First-principles data

1. Au-Cu compound Au3Cu2, (001) thin film, film thickness ca. 13 Å, Miller indices {111} in the underlying tetragonal lattice, Pd substitution at the outermost Au positions: HISS+SOC calculated band gap E_g 0.00 eV
2. TaIrCo (P63/mmc), (10-10) surface, 7.3 Å film: DFT-HSE06 calculated band gap E_g 0.00 eV
3. Mo4InGeC2 (P-6m2), (11-20) surface, 4.7 Å film: DFT-HSE06 calculated band gap E_g 0.00 eV
4. KScTi2O6 (potassium scandium titanium oxide) (No. 15), (001)-oriented surface, 11.7 Å slab: HISS calculated band gap E_g 5.86 eV
5. Ba3Mo2O9 (barium molybdenum oxide) (No. 167): GAM calculated band gap E_g 2.74 eV
6. CuInS2 (copper indium disulfide) (No. 62), (100)-oriented surface, 6.4 Å slab: DFT-HSE06 calculated band gap E_g 2.25 eV; vs experimental value: bulk CuInS2 (I-42d): band gap 1.53 eV (bulk)
7. BaCu2Si (barium copper silicide) (No. 59), (100)-oriented surface, 6.2 Å slab: GAM calculated band gap E_g 0.00 eV
8. V-Zn-Ga compound VZn2Ga (No. 123): DFT-r2SCAN calculated band gap E_g 0.00 eV
9. TaO (Pm-3m), (110) surface, 15.8 Å film: DFT-HSE06 calculated band gap E_g 0.00 eV
10. Hf-Zr-W-Ir compound HfZrWIr (No. 216): DFT-r2SCAN calculated band gap E_g 0.00 eV
11. Ru-Pd compound RuPd8 (No. 139): DFT (LDA) calculated band gap E_g 0.00 eV
12. Sn2NbSe2S4 (No. 12): HSE06+D3(BJ) calculated band gap E_g 0.00 eV
13. Ba3AsClBr2 (No. 123): DD-r2SCANH calculated band gap E_g 2.09 eV
14. K2NaAu3C6 (potassium sodium gold carbide) (No. 12): DFT-HSE06 calculated band gap E_g 2.40 eV
15. VCr2C2 (vanadium chromium carbide) (No. 36): DFT-r2SCAN calculated band gap E_g 0.00 eV
16. Sc4AsPSb2 (No. 123): DFT-HSE06 calculated band gap E_g 0.00 eV